Computed values

DFT-r2SCAN run on amorphous In-Ga-Zn oxide (In:Ga:Zn = 5:1:6), O atom (bonded to 1 In and 3 Zn; to 3 Zn without the defect; 3.23 Å from the defect) at interstitial H (charge -1; as a hydroxyl; nearest metals Zn at 2.3 Å, Zn at 2.4 Å, Zn at 2.8 Å, Zn at 2.8 Å and In at 2.8 Å) (remark: not checked against measurements; a learned potential made the glass; it may ionize in a larger cell; metals trap two of the electrons, and in HSE06 such forms are almost never as stable as charge +1; includes a lasting rearrangement of the glass; without the cell's charged background, about 0.2 eV higher per unit of positive charge; with the core hole its sign may differ) finished: initial-state O 1s binding-energy shift (relative to its element's mean in the defect-free film) = 0.16 eV, initial-state O 1s binding-energy shift (relative to the same atom without the defect) = -0.03 eV
optB88-vdW//rev-vdW-DF2 run on chd adsorbed on Ru/Si-terminated CsCl-type RuSi(110), chd: 1,3-cyclohexadiene (remark: the same calculation in rev-vdW-DF2 missed its lab check on binding energies) finished: harmonic free energy of adsorption at 10 Pa (200 °C) = -0.01 eV, harmonic free energy of adsorption at 10 Pa (300 °C) = 0.28 eV, harmonic free energy of adsorption at 10 Pa (400 °C) = 0.56 eV
ωB97X-D3(BJ) run on gas-phase reaction CoCp2 + Si(OH)4 → Co(OSi(OH)3)Cp + CpH, second reactant: a molecular model of a silanol, in a model with no Si-H; surface modeled: silica finished: activation entropy at 298 K and 1 bar (from separated reactants, doublet path) = -177.0 J/(mol K), zero-point contribution to the activation enthalpy (from separated reactants, doublet path) = -4.4 kJ/mol
HSE06-D3(BJ)//r2SCAN+rVV10 run on Si0.5Ge0.5(100)-(2×1), with one F on each dimer atom, etch step F2(g) → F (on a further Ge) + F (on its neighbour Ge and a further Ge), with the surface's Ge-Ge parted (the first reaction of F2 near the Si-Ge back bond of (*Ge)2SiF2; once the site has reacted with 1 F2), at a site where one Ge atom starts bonded to Si at 2.37, Ge at 2.43, Ge at 2.44, Ge at 2.44 Å, 1.22 nm² cell (remark: not checked against measurements; one random arrangement of the alloy) finished: adsorption energy before reaction (negative if bound) = -0.04 eV, reaction energy (from the separated reactants to the product) = -4.28 eV
r2SCAN + Kubo-Greenwood on PBEsol geometries run on structurally amorphous Cu80Al20, melt-quenched, static structure (remark: this method missed its lab check on glasses; one sample is partly crystalline; a learned potential made the glass) finished: residual resistivity = 38.8 μΩ cm
DFT-r2SCAN run on Si at the Σ13 (510)[001] symmetric tilt grain boundary in bcc Mo, one solute atom per 0.76 nm² (remark: this method missed its lab check) finished: segregation energy from a substitutional site in bulk Mo (negative if bound) (most stable site) = -1.05 eV
optB88-vdW//r2SCAN+rVV10 run on amorphous Ta2O5 with 4.7 OH per nm², RuO4 adsorbed, 1.27 nm² cell (remark: not checked against measurements; one patch of a glass that a learned potential made; the slab has a lower form) finished: molecular adsorption energy (negative if bound) = -0.74 eV
DFT-r2SCAN run on polar Pca2₁ phase of HfO2 with 6.25 cat.% Ca and compensating vacancies on 3.12% of O sites, (111)-oriented film at -2% biaxial strain, single Hf30Ca2O62 special quasirandom structure (remark: not checked against measurements) finished: lattice constant a = 5.211 Å, lattice constant b = 5.000 Å, lattice constant c = 5.074 Å
DD-PBE0 on HSE06 geometries run on monoclinic hafnium oxide, Ta interstitial, charge 0, spin 1/2, about C1 symmetry, nucleus: Ta with 6 O at 2.07 to 2.35 Å and 3 Hf at 2.60 to 2.83 Å, part of the defect and with the most spin (remark: transition-metal guests' couplings missed their lab check; the orbital term is left out, and may be large; the isotropic part lacks core polarization) finished: axial ¹⁸¹Ta hyperfine coupling b (A∥ = a + 2b) = 108 MHz
detailed balance with unit sticking on optB88-vdW//rev-vdW-DF2 run on SiH2F2 adsorbed on Si-terminated Mo3Si(110) (remark: the same calculation in rev-vdW-DF2 missed its lab check on binding energies) finished: log10 of the desorption rate constant in s⁻¹ (200 °C) = 3.4, log10 of the desorption rate constant in s⁻¹ (300 °C) = 5.8, log10 of the desorption rate constant in s⁻¹ (400 °C) = 7.4
DFT-PBEsol run on hydroxylated α-Al2O3(0001), with 15.3 bridging OH per nm², band of the O-H stretch of weakly hydrogen-bonded OH bonded to two Al (the higher in wavenumber of 2 such; one mode per cell) at the reacting site after the step O-H* + SiMe2(NMe2)2 → O-SiMe2(NMe2)* + HNMe2, 1.4 nm² cell (remark: the product may have lower forms) finished: mean length of the stretching bonds = 0.967 Å
PBEsol ΔSCF on HSE06 geometries run on amorphous HfO2 on amorphous SiO2 (model 2), O atom (bonded to 3 Hf at 2.06 to 2.11 Å; 5.3 Å into the amorphous HfO2 from the interface) in a stack (remark: atoms' shifts narrowly missed their lab check; one small model of the interface) finished: core-level O 1s binding-energy shift (relative to the mean line inside the amorphous HfO2) = 0.00 eV, initial-state part of the O 1s shift (relative to the mean line inside the amorphous HfO2) = -0.05 eV, final-state (screening) part of the O 1s shift (relative to the mean line inside the amorphous HfO2) = 0.05 eV
HSE06-D3(BJ)//r2SCAN+rVV10 run on otherwise H-terminated GaN(0001), reaction NH2* + H* → NH3(g) (recombinative desorption) at two neighbouring top atoms (Al-NH2 and Ga-H), 0.75 ML H coverage, 1.05 nm² surface cell (remark: not checked against measurements) finished: reaction energy (to the separated products) = 3.16 eV, reaction energy (to the adsorbed products, before desorption) = 0.96 eV, desorption energy of the gaseous product = 2.20 eV
PBE0-D3(BJ) on r2SCAN+rVV10 geometries run on CaMgSi2O6 in non-crystalline form, reaction Si-O + H2O → Si-OH + H-O of one molecule with one Si-O bond, reaction at Si in 4-fold O coordination, cleaving a representative 1.68 Å bond to O that is linked to 2 Si and 1 Ca at 89° and 124° to the cleaved bond (remark: barely checked against measurements; a learned potential made the glass; other bonds change too; probably about 0.2 eV too low, to judge by coupled cluster on molecules; the search is unsure in glasses with a metal; includes the molecule's move from another atom, where it may react more easily) finished: activation barrier (from the molecule's lowest state beside the bond) = 1.07 eV
r2SCAN+rVV10 run on freestanding Hf0.5Zr0.5O2 membrane with (111) faces and 5 cation layers, derived from the polar oIII polymorph (Pca2_1), 1 × (F⁻ adsorbate on the positive side, substitutional F at an O site on the negative side) per 45 Å² cell, Hf and Zr occupying alternate planes, polar along c (remark: not checked against measurements) finished: mean bond length of O bound to 4 cations (at the polarization's negative face) = 2.18 Å, mean Bader charge of O bound to 4 cations (at the polarization's negative face) = -1.33 e
r2SCAN-D4//PBE0-D3(BJ) run on gas-phase reaction SiH3I → SiHI + H2 (remark: not checked against measurements) finished: reaction enthalpy at 298 K = 198.1 kJ/mol